RbKNaSb [F-43m]
functional: HISS
conduction-band effective mass: 0.14 m₀

BaLa2Co [P-3m1], (11-20) surface, 10.1 Å film
functional: PBEsol
calculated band gap Eg: 0.00 eV

BaHfSe3 [Cmcm], neutral H interstitial, 30-atom cell, from the pure elements
functional: PBEsol
E_f: 0.66 eV

K2AuAgO4 [Amm2]
functional: PBEsol
calculated widest band gap in the vicinity of the Fermi level: 0.753 eV
calculated gap between the highest occupied and lowest unoccupied levels: 0.753 eV

Rh3Si [I4/mcm], (101) surface, 10.8 Å film
functional: r²SCAN+SOC
vacuum work function: 4.87 eV

ordered BaSe0.25Te0.75 [Pmmm], phosphorus substitutional on tellurium (P_Te) (site 2 of 2), 1 in 12
functional: r²SCANh
net magnetic moment of the simulation cell (spin only): 1 μB
maximum local spin moment: 0.314 μB

L12 TiPt3 [Pm-3m]
functional: LDA
average DOS within approximately ±0.4 eV of the Fermi level: 0.723 states/eV per atom

RaPo3 [P4/mbm]
functional: HSE06
remark: doubtful: the k-points may have missed a band edge, or a crossing of bands
calculated lowest direct bandgap: 1.190 eV

Sc2In3 [P4/m]
functional: PBEsol
bulk modulus K: 71 GPa

iodide of Millon's base (Hg2NI)
functional: LDA
remark: doubtful: it includes the strain energy of another functional's geometry
formation energy per atom: 0.07 eV atom⁻¹

epsilon-MoO3, magnesium substitutional on molybdenum (Mg_Mo), 1 in 8
functional: r²SCAN+rVV10
net magnetic moment of the simulation cell (spin only): 2 μB
maximum local spin moment: 0.709 μB

Mo5Cr3N8 [P3m1]
functional: optB88-vdW
remark: doubtful: it includes the strain energy of another functional's geometry
formation energy per atom: -0.62 eV atom⁻¹

Au2GeSb [R-3m], (11-20) surface, 5.9 Å film
functional: r2SCAN
mean nearest-neighbour distance: 2.662 angstrom
film thickness (nucleus to nucleus): 4.038 angstrom
smallest interatomic separation: 2.605 angstrom

In2AlSb3 [Pmmn], (100)-oriented surface, 10.0 Å film
functional: LDA
remark: doubtful: it includes the strain energy of another functional's geometry
surface formation energy: 0.49 J/m2

ZrIr [P21/m], neutral vacancy on the iridium sublattice (V_Ir) (11-fold site), 32-atom cell, Ir-rich
functional: HSE06
remark: doubtful: it includes the strain energy of another functional's geometry
E_f: 2.62 eV

ScPdSi [P31m], neutral vacancy on the palladium sublattice (V_Pd), 27-atom cell
functional: HSE12s
average DOS within approximately ±0.4 eV of the Fermi level: 0.416 states/eV per atom

CoPSe [Pca21]
functional: HSE06
calculated lowest direct bandgap: 2.250 eV

HfNb3Pt4Ge4 [Pm]
functional: PBEsol
formation energy per atom: -0.69 eV atom⁻¹

Cu3SbSe4 [P-43m], iodine substitutional on selenium (I_Se), 1 in 16
functional: vdW-DF3-opt1
average DOS within approximately ±0.4 eV of the Fermi level: 0.453 states/eV per atom

Ga5Al3As2Sb6 [Pm], selenium substitutional on arsenic (Se_As) (next to 2 Al and 2 Ga), 1 in 4
functional: r²SCAN+D3(BJ)
remark: doubtful: it includes the strain energy of another functional's geometry
ΔE_sub: 0.13 eV

LiFeCl4 [I-4], (100) surface, 11.1 Å film
functional: LDA
CBM depth below vacuum: 6.60 eV

Fe2Pd8Al [C2/m], (001) surface, 5.8 Å film
functional: PBEsol
mean nearest-neighbour distance: 2.562 angstrom
film thickness (nucleus to nucleus): 4.964 angstrom
smallest interatomic separation: 2.526 angstrom

TaAsTe [Immm], (001)-oriented surface, 6.4 Å film
functional: HSE06
remark: doubtful
average DOS within approximately ±0.2 eV of the Fermi level: 0.474 states/eV per atom

RbAg3Se2 [P-3m1], arsenic substitutional on selenium (As_Se), 1 in 12
functional: SOGGA
remark: doubtful: it includes the strain energy of another functional's geometry
ΔE_sub: 1.97 eV